Pt2CuAl4 (space group I4/mmm) by DFT-r2SCAN → bulk modulus 134 GPa
trigonal ordered HfS1.5Te0.5 (space group P3m1), in the Pt2S3Te lattice by r²SCAN+D3(BJ) → bulk modulus 109 GPa
hexagonal trimanganese silicide (space group P6_3/mmc) by DFT-PBEsol (remark: not the ground state) → bulk modulus 196 GPa
orthorhombic HfGe (space group Pnma) by PET-OMat-S (machine-learned potential) → bulk modulus 123 GPa
cubic Rh7Al (space group Fm-3m) by PET-MAD-S 1.6 (machine-learned potential) → bulk modulus 237 GPa
orthorhombic ZrFeS2 (space group Pmma) by SevenNet-l3i5 (machine-learned potential) (remark: not the ground state) → bulk modulus 97 GPa
orthorhombic Co4PtFe (space group Pmm2) by SevenNet-0 (machine-learned potential) → bulk modulus 255 GPa
Mn4Co3Fe (space group P4/mmm) by DFT-r2SCAN (remark: doubtful) → bulk modulus 163 GPa
monoclinic LaY2Ni4Zn2 (space group C2/m) by MACE-MPA-0 (machine-learned potential) → bulk modulus 82 GPa
tetragonal Ni4Ag5 (space group I4/mmm), in the Ni4Cu5 lattice by DFT-PBEsol → bulk modulus 486 GPa
orthorhombic RhNiAgAl3 (space group Amm2) by MACE-MPA-0 (machine-learned potential) → bulk modulus 147 GPa
orthorhombic Ga2Al4AsSb5 (space group Pmm2) by MACE-MPA-0 (machine-learned potential) → bulk modulus 53 GPa
cubic Rh7Si (space group Fm-3m) by GFN1-xTB (tight binding) → bulk modulus 193 GPa
Sr4Mg4SnGe3 (space group Pm) by PET-OMAD-S (machine-learned potential) → bulk modulus 39 GPa
tetragonal Ag8Pb (space group I4/mmm) by EAM (force field) → bulk modulus 85 GPa
Zr3Ir2Si4 (space group C2/m) by PET-OMat-S (machine-learned potential) → bulk modulus 166 GPa
monoclinic CuCdF5 (space group C2/m) by SevenNet-0 (machine-learned potential) → bulk modulus 35 GPa
tetragonal K2InH5 (space group P4/mmm) by PET-OMat-S (machine-learned potential) → bulk modulus 15 GPa
tetragonal Sc2OsAu (space group P4/mmm) by DFT-HSE06 → bulk modulus 133 GPa
monoclinic WTaMoCo5 (space group Cm) by DFT-r2SCAN → bulk modulus 276 GPa
cubic ordered Mg0.25Zn0.75Se (space group P-43m) by HISS → bulk modulus 63 GPa
orthorhombic MoPt3 (space group Pmmn) by DFT-PBEsol → bulk modulus 302 GPa
orthorhombic Cu2MnTiS4 (space group Fmm2) by DFT-r2SCAN → bulk modulus 79 GPa
hexagonal CdAl2B6 (space group P6/mmm) by DFT-HSE06 → bulk modulus 185 GPa
cubic MgMnRh2 (space group Fm-3m), in the MgTaRh2 lattice by DFT-r2SCAN → bulk modulus 108 GPa
cubic Cr6InSi (space group Pm-3) by PET-OMat-S (machine-learned potential) → bulk modulus 182 GPa
orthorhombic LaCoAl4 (space group Cmcm) by SevenNet-l3i5 (machine-learned potential) → bulk modulus 88 GPa
orthorhombic YNiCu (space group Pmma) by DFT-PBEsol → bulk modulus 98 GPa
hexagonal LiAlC (space group P6_3/mmc) by DFT-PBEsol → bulk modulus 74 GPa
Pb (space group I4/mmm) by DFT-PBEsol → bulk modulus 48 GPa [experiment: Pb (phase not stated): bulk modulus 45.4 GPa (80 K, Murnaghan equation of state, neutron diffraction)]
hexagonal LiTaTe2 (space group P6_3/mmc) by optB88-vdW → bulk modulus 56 GPa
orthorhombic MnCu2B4 (space group Immm) by DFT-PBEsol → bulk modulus 209 GPa